First-principles data

[HISS+SOC] monoclinic Hf2Sn2PtSe10 in Cm, 2D form, layer number N = 1: E_vac − E_VBM = 6.4 eV
[HSE06 hybrid DFT] rhombohedral MgY2CoO6(11-20) slab in R-3, 10.8 Å slab: net magnetic moment μ = 0.2 Bohr magnetons per atom
[MACE-MPA-0 (machine-learned potential)] Ti3RuZn2 in P4/mmm: E_f = -0.4 eV per atom
[optB88-vdW] Ca2Ta2O7 in Fd-3m, Ag substituting for Ca, 1 in 8: net spin magnetization integrated over the cell = 1 μB, highest spin moment of any atom = 0.447 μB
[r2SCAN+SOC] cubic Hf6Zr2N(111) slab in Fm-3m, 5.1 Å slab: density of states N(E) averaged over approximately EF ± 0.2 eV = 1.368 states/eV per atom
[r2SCAN meta-GGA] trigonal TiTa5Al2C4 in P3m1, Ti-site Nb, sublattice concentration 1/4: cell length a = 3.096 Å, lattice parameter c = 19.04 Å, average of the 3 shortest interatomic distances from the doping site = 2.158 Å, relative change in mean atomic volume = 0.131 %
[r2SCAN+SOC] Ta7Ir6 in R-3m, (10-11) surface, 4.5 Å film (remark: doubtful: it includes the strain energy of another functional's geometry): γ_surf = 3.0 J m⁻²
[TASK] monoclinic Sr4PSbI2 in P2/m, Sb-site Ge, sublattice concentration 1/4: net spin magnetization integrated over the cell = 0.969 μB, highest spin moment of any atom = 0.335 μB
[PET-OMat-S (machine-learned potential)] orthorhombic ScInTiZnN in Pmmm: average volume per atom = 17 A^3/atom
[DFT (PBEsol)] hexagonal HfNiP in P-6m2, Ni-site Cu, sublattice concentration 1/12: density of states N(E) averaged over approximately EF ± 0.4 eV = 0.480 states/eV per atom
[r2SCAN+rVV10] tetragonal ScZr2Zn3 in P4/mmm: density of states N(E) averaged over approximately EF ± 0.4 eV = 0.686 states/eV per atom
[HISS] orthorhombic WCrB in Immm: theoretical Eg = 0.0 eV
[HSE06 hybrid DFT] tetragonal MgPd8(100) slab in I4/mmm, 8.2 Å slab: electron work function = 4.5 eV
[vdW-DF3-opt2] monoclinic ordered SrPb2Te1.5Se1.5 in C2/m (remark: doubtful: it includes the strain energy of another functional's geometry): mixing energy relative to SrPb2Te3 and SrPb2Se3 in the P-3m1 structure = 20.58 meV per atom
[DFT-LDA] PtSe in Fm-3m: theoretical Eg = 0.0 eV
[DFT (PBEsol)] tetragonal Ba2Y2Bi2S in I4/mmm: elastic modulus C33 = 82.84 GPa, elastic modulus C44 = 10.67 GPa, isotropic Poisson ratio (VRH) = 0.285, aggregate compressional wave velocity VP = 3.390 km s⁻¹, transverse acoustic velocity vT in polycrystalline form = 1.858 km s⁻¹, elastic Debye temperature θD = 191.1 K